Simulation summary

At the r²SCAN+U level, AcNiOsO6 (actinium nickel osmium oxide) (P312, No. 149) shows a me* in the ab plane of 3.1 m0 and an effective electron mass in the c direction of 3.1 m0. According to r²SCAN+rVV10, SrSnSe3 (strontium tin selenide) (Pnma, No. 62) has an electron effective mass along b of 0.27 m0, an effective electron mass in the c direction of 0.81 m0 and an effective electron mass in the a direction of 1.0 m0. At the r²SCAN level, K2In2B2P4O16(OH)2 (P-1, No. 2) shows a conduction-band effective mass at 19° from [1−11] of 0.51 m0, a conduction-band effective mass at 24° from [10−1] of 0.63 m0 and a conduction-band effective mass at 17° from [011] of 0.76 m0. According to r²SCAN+rVV10, CsLiMnSe2 (cesium lithium manganese selenide) (I-4m2, No. 119) has a me* in the ab plane of 1.1 m0 and an effective electron mass in the c direction of 11 m0. At the r²SCAN level, Ca3Si2As4 (C2/c, No. 15) shows an electron effective mass along b of 0.24 m0, an electron mass 7° off the a-axis of 0.44 m0 and an effective mass of electrons at an angle of 7° to the normal of the ab plane of 3.9 m0. At the r²SCAN level, barium zirconate (I4/mcm, No. 140) shows a me* in the ab plane of 0.58 m0 and an effective electron mass in the c direction of 0.54 m0. At the r²SCAN+U+rVV10 level, Al2VBr8 (C2/c) shows an electron effective mass along b of 3.9 m0. According to r²SCAN, NaPuO2 (sodium plutonium oxide) (C2/c, No. 15) has an effective mass of electrons at an angle of 6° to the normal of the ab plane of 3.4 m0, an electron effective mass along b of 12 m0 and an electron mass 6° off the a-axis of 15 m0. At the r²SCAN level, Tl3Sc(AsO4)2 (P-3m1, No. 164) shows a me* in the ab plane of 0.47 m0 and an effective electron mass in the c direction of 0.46 m0. According to r²SCAN, Rb2U3TcO12 (R-3m) has a me* in the ab plane of 12 m0 and an effective electron mass in the c direction of 47 m0. At the r²SCAN+rVV10 level, C8H10 (P21/c, No. 14) shows an effective electron mass in the a direction of 1.0 m0, an electron effective mass along b of 2.6 m0 and an effective mass of electrons along the ab-plane normal of 5.6 m0. At the r²SCAN level, BaY2PdO5 (barium yttrium palladium oxide) (P4/mbm, No. 127) shows a me* in the ab plane of 7.3 m0 and an effective electron mass in the c direction of 2.0 m0. According to r²SCAN, Sr4Mg3F14 (strontium magnesium fluoride) (P-62m, No. 189) has a me* in the ab plane of 0.56 m0 and an effective electron mass in the c direction of 0.52 m0. According to r²SCAN, Na2LaYF8 (sodium lanthanum yttrium fluoride) (I-4m2, No. 119) has a me* in the ab plane of 36 m0 and an effective electron mass in the c direction of 32 m0. At the r²SCAN+U level, PbCrF4 (lead chromium fluoride) (I4/mcm, No. 140) shows a me* in the ab plane of 0.67 m0 and an effective electron mass in the c direction of 0.57 m0. At the r²SCAN+rVV10 level, Tl2SrUS4 (thallium strontium uranium sulfide) (P2/m, No. 10) shows an electron mass 2° off the a-axis of 1.4 m0, an electron effective mass along b of 1.8 m0 and an effective mass of electrons at an angle of 2° to the normal of the ab plane of 34 m0. At the r²SCAN level, ordered BaHf0.125Ti0.875O3 (I4mm, No. 107) shows a me* in the ab plane of 0.50 m0. At the r²SCAN+rVV10 level, PbMgI4 (lead magnesium iodide) (C2/m, No. 12) shows an effective electron mass in the c direction of 0.27 m0, an electron effective mass along b of 0.38 m0 and an effective electron mass along a* of 22 m0. According to r²SCAN+rVV10, C17H11CoN3O4 (Pc) has a conduction-band effective mass at 21° from [101] of 14 m0 and a conduction-band effective mass at 9° from [10−1] of 36 m0. According to r²SCAN+rVV10, TlCaVO4 (P21/m) has an electron mass 15° off the a-axis of 3.5 m0, an electron effective mass along b of 3.6 m0 and an effective mass of electrons at an angle of 15° to the normal of the ab plane of 7.7 m0. According to r²SCAN+rVV10, K2AmCl6 (potassium americium chloride) (P21/c, No. 14) has an electron mass 7° off the a-axis of 5.2 m0, an effective mass of electrons at an angle of 7° to the normal of the ab plane of 10 m0 and an electron effective mass along b of 12 m0. According to r²SCAN, Mg3CrH8 (magnesium chromium hydride) (P212121, No. 19) has an effective electron mass in the c direction of 2.3 m0, an electron effective mass along b of 4.1 m0 and an effective electron mass in the a direction of 4.4 m0. At the r²SCAN+U level, Fe3V(PO4)4 (Pm, No. 6) shows an electron effective mass along b of 2.7 m0 and an effective electron mass in the a direction of 13 m0. At the r²SCAN+rVV10 level, C16H19ClO2S (P-1, No. 2) shows an effective electron mass in the a direction of 0.92 m0 and a conduction-band effective mass at 11° from [01−1] of 18 m0.